formula	case	method	remark	result
amorphous TiO2 with 4.1 OH per nm²	reaction [C2H5O]* + MoO2Cl2 → Cl* + [C2H5O]MoO2Cl at a full inhibitor layer of ethanol (bound by EtOH + OH* → C2H5O* + H2O; 4.1 per nm²), 1.46 nm² cell	ωB97M-V//r2SCAN+rVV10	not checked against measurements; in the adsorbed product the ligand only bridges to the surface; one patch of a glass that a learned potential made	reaction energy to the adsorbed products, relative to the separated reactants -0.94 eV
H loss from adsorbed cyclopentadienyl to give cyclo[CCHCHCHCH]* and H* on Ru(10-15)	-	rev-vdW-DF2	not checked against measurements	reaction energy relative to isolated adsorbed species, without coadsorbate interactions -0.31 eV
phosphosilicate glass with one P to eight Si (modelled as Si32P4O74)	reaction P=O + NH3 → P(NH2)-OH of one molecule with one P=O bond, lowest found in a search over such bonds	rev-vdW-DF2 on r2SCAN+rVV10 geometries	the same calculation in r2SCAN+rVV10 missed its lab check on reaction energies; the glass is a bond-switching model	energy of the product minus that of the free molecule plus the empty glass 0.00 eV
decomposition of adsorbed SiI2OCH(CH2N(CH3)2)(CH3) to adsorbed SiIOCH(CH2N(CH3)2)(CH3) and an adsorbed iodine atom on the silicon-terminated (111) surface of NiSi2	-	r2SCAN+rVV10//rev-vdW-DF2	not checked against measurements	reaction energy relative to isolated adsorbed species, without coadsorbate interactions 0.03 eV
surface reaction CCHCHCO_ads → CHCHC_ads + CO_ads over Rh(111)	-	optB88-vdW//rev-vdW-DF2	not checked against measurements	reaction energy relative to isolated adsorbed species, without coadsorbate interactions -0.42 eV
transfer of CH3C(CH2)(CH3)N from adsorbed Ta(CH3C(CH2)(CH3)N) onto the Si-terminated TaSi2(10-12) surface leaving Ta as an adatom	-	rev-vdW-DF2	this method puts whole depositions too far uphill	reaction energy relative to isolated adsorbed species, without coadsorbate interactions 0.36 eV
reaction Hdmap* → dmap* + H* on Al/Ni-terminated NiAl(110)	Hdmap: 1-dimethylamino-2-propanol, dmap: 1-dimethylamino-2-propoxide	optB88-vdW//rev-vdW-DF2	not checked against measurements	reaction energy relative to isolated adsorbed species, without coadsorbate interactions -0.78 eV
the reaction CH2OH* → CHOH* + H* on Al/Sc-terminated Al3Sc(111)	-	RPBE//rev-vdW-DF2	not checked against measurements	reaction energy relative to isolated adsorbed species, without coadsorbate interactions 0.02 eV
CaMgSi2O6 (amorphous)	reaction Ca-O + H2O → Ca-OH + H-O of one molecule with one Ca-O bond, at one 2.24 Å bond picked for a low transition state, with the attacked Ca bonded to 5 O, and the leaving O to 1 Si, 1 Mg and 1 Ca at angles of 99° and 107° to the bond	r2SCAN+rVV10	this method missed its lab check on reaction energies; a learned potential made the glass; other bonds change too; the search is unsure in glasses with a metal; the attacked bond doesn't fully break	energy of the product minus that of the free molecule plus the empty glass -1.01 eV
B/P co-doped amorphous silica (3 B and 2 P per 14 Si, Si28B6P4O75 supercell)	reaction B-O + HCl → B-Cl + H-O of one molecule with one B-O bond, local geometry of one site picked for a low-energy final state: 1.35 Å bond from the attacked B (3 O ligands) to the leaving O (bound to 1 B and 1 Si, 134° apart)	PBE0-D3(BJ) on r2SCAN+rVV10 geometries	the same calculation in r2SCAN+rVV10 missed its lab check on reaction energies; the glass is a bond-switching model; the attacked bond doesn't fully break	energy of the product minus that of the free molecule plus the empty glass -0.49 eV
the reaction Ta((CH3)3CN)(NH)* → Ta((CH3)3CN)* + NH* on N-terminated ε-TaN(10-11)	-	r2SCAN+rVV10//rev-vdW-DF2	this method puts whole depositions too far uphill	reaction energy relative to isolated adsorbed species, without coadsorbate interactions 0.22 eV
surface reaction cyclo[CH(SiI2)CHCHCHCH](ads) → cyclo[CH(SiI)CHCHCHCH](ads) + I(ads) on tetragonal MoSi2(112) (Si termination)	-	optB88-vdW//rev-vdW-DF2	not checked against measurements; the surface itself rearranges	reaction energy relative to isolated adsorbed species, without coadsorbate interactions -0.20 eV
formation of SiH3SiH2* and HF* from Si2H6* and F* on the Si-terminated (011) facet of IrSi (unit cell with b < a < c)	-	optB88-vdW//rev-vdW-DF2	not checked against measurements; an adsorbate has partly split	reaction energy relative to isolated adsorbed species, without coadsorbate interactions -0.14 eV
C–H activation step 1,3-CHD(ad) → c-CH2CHCHCHCHCH(ad) + H(ad) on molybdenum (321)	chd: 1,3-cyclohexadiene	r2SCAN+rVV10//rev-vdW-DF2	not checked against measurements	reaction energy relative to isolated adsorbed species, without coadsorbate interactions -0.59 eV
densified amorphous SiO2	reaction Si-O + H2O → Si-OH + H-O of one molecule with one Si-O bond, at one 1.61 Å bond picked as typical, with the attacked Si bonded to 4 O, and the leaving O to 2 Si at an angle of 143° to the bond	r2SCAN+rVV10	this method missed its lab check on reaction energies; the glass is a bond-switching model	energy of the product minus that of the free molecule plus the empty glass 0.90 eV
AlN (amorphous)	reaction Al-N + H2 → Al-H + H-N of one molecule with one Al-N bond, lowest among the bonds of this kind examined	r2SCAN on r2SCAN+rVV10 geometries	the same calculation in r2SCAN+rVV10 missed its lab check on reaction energies; a learned potential made the glass; the search is unsure in glasses with a metal; the attacked bond doesn't fully break	energy of the product minus that of the free molecule plus the empty glass -0.87 eV
the reaction SiCl2CH3* → SiClCH3* + Cl* on Si-terminated NbSi2(10-12)	-	optB88-vdW//rev-vdW-DF2	not checked against measurements	reaction energy relative to isolated adsorbed species, without coadsorbate interactions -0.30 eV
bare W(110)	reaction BuSH → C4H9* + S* + H* (in which further bonds part too; BuSH = butanethiol), 1.13 nm² cell	RPBE//r2SCAN+rVV10	not checked against measurements; other bonds change too	ΔEr for forming the adsorbed products from the non-interacting reactants, with the surface annealed -3.31 eV
the reaction Cu(iPr-amd)* + O* → Cu* + CH3CH(CH3)NC(CH3)(O)NCH(CH3)CH3* on Cu(111)	iPr-amd: N,N'-diisopropylacetamidinate	r2SCAN+rVV10//rev-vdW-DF2	this method puts whole depositions too far uphill	reaction energy relative to isolated adsorbed species, without coadsorbate interactions 1.61 eV
4H-SiC(0001), with one OH on each top Si atom	reaction O-H* + MoO2Cl2 → O-MoOCl2(OH)*, 0.98 nm² cell	ωB97M-V//r2SCAN+rVV10	not checked against measurements; on the hexagonally stacked one of this polytype's two terraces	reaction energy to the adsorbed products, relative to the separated reactants -0.01 eV
amorphous Si:H at 10 at.% H concentration (cell composition H12Si108)	reaction Si-H + H2O → Si-OH + H2 of one molecule with one Si-H bond, lowest among the bonds of this kind examined	PBE0-D3(BJ) on r2SCAN+rVV10 geometries	the same calculation in r2SCAN+rVV10 missed its lab check on reaction energies; a learned potential made the glass; some cells of the glass have a lower form	reaction energy ΔE (from the isolated molecule and bare glass, byproduct released as gas, negative if favorable) -0.62 eV
scission of surface-bound Al(CH3)3 into surface-bound Al(CH3)2 and CH3 on the Al/Ir termination of IrAl(110)	-	RPBE//rev-vdW-DF2	this method puts whole depositions too far uphill; a bond is so stretched that an adsorbate may be little more than its pieces	reaction energy relative to isolated adsorbed species, without coadsorbate interactions -0.28 eV
SiH2CH2CHCH2* → SiHCH2CHCH2* + H* step on the Si-terminated RhSi(011) slab (MnP prototype, axes b < a < c)	-	RPBE//rev-vdW-DF2	not checked against measurements	reaction energy relative to isolated adsorbed species, without coadsorbate interactions -0.34 eV
chain-C6(ad) → 2 CCC(ad) on the Si termination of CoSi2(111)	chain-C6: a chain of bare carbon atoms	RPBE//rev-vdW-DF2	not checked against measurements; the surface itself rearranges	reaction energy relative to isolated adsorbed species, without coadsorbate interactions 1.14 eV